[r2SCAN on r2SCAN+rVV10 geometries] diamond (111) capped by a monolayer of H, one on each top C, surface C atom (bonded to 3 C, and to Hf of the adsorbate; 0.1 Å above the adsorbate-free surface's top heavy atom) beside the adsorbed product of the step C-H* + Hf(NMe2)4 → C-Hf(NMe2)3* + HNMe2, adsorbed at an areal density of 1.14/nm² (remark: the product may have lower forms): Bader charge of C (ground state) = -0.40 e, Bader charge of C (with the core hole, counting its charge) = -1.08 e
[r2SCAN on r2SCAN+rVV10 geometries] bare Ru(0001) surface, C atom (in C7H9; bonded to H and 2 C, and to Ru of the surface; one of 4 alike) of the adsorbed product of the step Ru(EtCp)2 → Ru(EtCp)* + EtCp*, adsorbed at an areal density of 0.99/nm² (remark: the product may have lower forms): Bader charge of C (ground state) = -0.15 e, Bader charge of C (with the core hole, counting its charge) = -1.20 e, adsorbate's gain of Bader electrons with the core hole (which overstates the charge transfer) = 0.87, range of the initial-state C 1s shifts over the like atoms (highest less lowest) = 0.47 eV
[r2SCAN on r2SCAN+rVV10 geometries] bare Cu(111) surface, C atom (bonded to 3 H and N; one of 6 alike) of intact adsorbed P(NMe2)3, adsorbed at an areal density of 1.14/nm² (remark: the hole is probably overscreened in this small cell): Bader charge of C (with the core hole, counting its charge) = -0.78 e, adsorbate's gain of Bader electrons with the core hole (which overstates the charge transfer) = 0.48
[r2SCAN on r2SCAN+rVV10 geometries] α-cristobalite SiO2(101) slab with single (Q3) silanols at a coverage of 4.9 nm⁻², C atom (in C5H12CuNO; bonded to 2 H, N and C) of the adsorbed product of the step O-H* + Cu(dmap)2 → O-Cu(dmap)* + Hdmap (dmap = 1-dimethylamino-2-propoxo), adsorbed at an areal density of 0.61/nm² (remark: the product may have lower forms): Bader charge of C (ground state) = 0.29 e, Bader charge of C (with the core hole, counting its charge) = -0.74 e, adsorbate's gain of Bader electrons with the core hole (which overstates the charge transfer) = 0.13